When V2Ru3Zn (No. 123) is calculated with PBEsol, the E_form is -0.29 eV/atom. We ran r2SCAN+D3(BJ) on Y2SeH4 (No. 166) and found that its E_form is -1.17 eV/atom. We ran PBEsol on FrCdICl2 (No. 123) and found that its E_form is -1.32 eV/atom. When ordered In0.5Ga1.5O3 (No. 8) is calculated with RPA@r2SCAN, the E_form is -2.06 eV/atom. When InGaSSe2 (No. 9) is calculated with PET-OMat-S (machine-learned potential), the E_form is -0.57 eV/atom. When MoCu (No. 59) is calculated with rSCAN (remark: doubtful: it includes the strain energy of another functional's geometry), the E_form is 0.24 eV/atom. We ran MACE-MPA-0 (machine-learned potential) on Co2GeS4 (No. 121) and found that its E_form is -0.23 eV/atom. When NiCu5 (P2/m) is calculated with PET-OMat-S (machine-learned potential), the E_form is 0.00 eV/atom. We ran LDA on La4Al2O (No. 139) (remark: doubtful: it includes the strain energy of another functional's geometry) and found that its E_form is -0.98 eV/atom. We ran BEEF-vdW on TaFe2Rh (No. 139) and found that its E_form is -0.15 eV/atom. We ran SevenNet-0 (machine-learned potential) on Ag2GaBO4 (I-4) and found that its E_form is -1.34 eV/atom. We ran HSE06 on Ag2MnInO4 (No. 12) and found that its E_form is -1.12 eV/atom.